formula & symmetry & system & functional & net spin magnetic moment per cell [μ_B] & largest on-site spin moment [μ_B] \\
\hline
HIOPb & Pnma & Pb-site Sb (Sb_Pb), 12.5% Sb & optB88-vdW & 0.997 & 0.324 \\
AsHgPd₅ & P4/mmm & Pd-site Co (Co_Pd) (12-fold site), 1 in 20 & r²SCAN & 2.017 & 2.071 \\